crystal & symmetry & case & theory & remark & result \\
\hline
Si$_5$C$_3$ & P-43m, cubic & - & DFT-LDA & doubtful & G$_{VRH}$ 116.8 GPa; isotropic Young's modulus in the Voigt–Reuss–Hill (VRH) scheme 285.2 GPa; ν$_H$ 0.221; H$_V$ (empirical estimate) 17.63 GPa; longitudinal wave velocity of the polycrystalline aggregate 10.49 km s⁻¹; polycrystalline shear wave velocity 6.276 km s⁻¹ \\
chalcopyrite CuGaS2 & I-42d & (110) surface, 9.4 Å film & r2SCAN meta-GGA & - & ⟨d$_{NN}$⟩ 2.244 angstrom; vertical distance between the film's topmost and bottommost nuclei 8.211 angstrom \\
MgZnGeSiN4 & P1 & - & r2SCAN meta-GGA & - & density 4.661 g/cm^3; ⟨d$_{NN}$⟩ 1.844 angstrom; unit cell dimension a 5.087 angstrom; unit-cell parameter b 5.363 angstrom; c-axis lattice parameter 6.436 angstrom; mean Zn–neighbor distance (4 nearest neighbors) 2.055 angstrom \\
In2Ga2SSe3 & P3m1 & Ge substituting for Ga (site 2 of 2), 1 in 8 & PBE+D3(BJ) & - & substitution energy 1.36 eV \\
ZrHfCO & R3m, rhombohedral & - & DFT (PBEsol) & without LO-TO splitting & ω$_{max}$(Γ) 658 cm-1 \\
ordered SnSe$_{1.75}$S$_{0.25}$ & R3m, rhombohedral & - & DFT (PBE) & - & polycrystalline shear wave velocity 1.926 km s⁻¹; θ$_D$^el 210.2 K \\
Al$_2$NP & R3m, rhombohedral & (11-20) facet, thickness t = 5.2 Å & DFT (PBEsol) & - & ionization energy 5.22 eV \\
TiSbSe$_2$Te$_2$ & Pm, monoclinic & two-dimensional structure, number of layers: 1 & PBE+D3(BJ) & doubtful & E$_{vac}$ − E$_F$ 5.19 eV \\
ordered InP$_{0.2}$As$_{0.4}$Sb$_{0.4}$ & Cm, monoclinic & neutral vacancy on the As sublattice (site 2 of 2), vs. pure elements, 30 atoms/cell & DFT (PBEsol) & - & E$_{form}$ 2.09 eV \\
monoclinic CoGe & - & (100) facet, thickness t = 11.4 Å & PET-OMat-S (machine-learned potential) & - & surface energy σ 1.66 J/m2 \\
Co3Pd2 & C2/m & (001) surface, 4.1 Å film & DFT (PBEsol) & - & ⟨d$_{NN}$⟩ 2.403 angstrom; vertical distance between the film's topmost and bottommost nuclei 3.218 angstrom; minimum nearest-neighbour distance 2.327 angstrom \\
ordered Mg$_{0.5}$Zn$_{0.5}$O & P4/mmm, tetragonal & (110) facet, thickness t = 12.6 Å & DFT-LDA & - & ionization energy 4.75 eV \\
TiO2 & - & (001) film, about 9 Å thick, with S for the outermost O & DFT (PBE) & - & ⟨d$_{NN}$⟩ 1.927 angstrom; distance between the outermost atomic planes 9.044 angstrom; distance from a substituted site to the nearest host atom in the film 2.217 angstrom \\
CuAuSb$_2$ & P-3m1, trigonal & - & PBE+D3(BJ) & doubtful: it includes the strain energy of another functional's geometry & formation energy -0.02 eV atom⁻¹ \\
Sn2GeSi & R3m & (11-20) surface, 4.3 Å film, hydrogen-capped & RPBE & doubtful: it includes the strain energy of another functional's geometry & surface energy referenced to the bulk and molecular H$_2$ 0.320 J/m2 \\
Cu$_2$BaAs$_2$ & I4/mmm, tetragonal & - & PET-MAD-S 1.6 (machine-learned potential) & - & formation energy -0.63 eV atom⁻¹ \\
In3GaN4 & Pm & neutral In-on-Ga antisite (site 2 of 2), 32-atom cell, from the pure elements & DFT (PBE) & - & E$_{form}$ 0.98 eV \\
Mo$_2$W & Fmmm, orthorhombic & (001) facet, thickness t = 20.2 Å & PET-OMat-S (machine-learned potential) & - & surface energy σ 2.80 J/m2 \\
TiPtSe2Te2 & Pm & Bi substituting for Te (next to 1 Pt and 2 Ti), 1 in 8 & r2SCAN+rVV10 & - & average DOS within approximately ±0.4 eV of the Fermi level 0.276 states/eV per atom \\
Mn3Fe2RuAs3 & Amm2 & - & PBE+rVV10L & - & magnetization M 1.42 μ_B/atom \\
SnPt2Se6 & C2/m & sheet, 2 layers & PBE+D3(BJ) & - & ⟨d$_{NN}$⟩ 2.540 angstrom; distance between the outermost atomic planes 8.397 angstrom; mean interlayer distance 5.370 angstrom \\
YSi$_2$TaO$_8$ & I-4m2, tetragonal & neutral vacancy on the Si sublattice (site 2 of 2), 36 atoms per supercell & r2SCAN meta-GGA & - & average outward displacement of the defect's nearest neighbors -0.240 angstrom; greatest distance moved by any host atom 0.491 angstrom \\
In$_3$AsSb$_2$ & P3m1, trigonal & (11-20) facet, thickness t = 6.8 Å & DFT (PBEsol) & - & electron affinity χ 4.50 eV \\
MoHfAs$_2$ & Imm2, orthorhombic & - & PET-OMAD-S (machine-learned potential) & without LO-TO splitting & ω$_{max}$(Γ) 270 cm-1 \\